- Ga2 N1 Sb1 [P3m1, No. 156], +4.5% shear strain between [1-100] and [0001]: LDA shear stress 0.818 GPa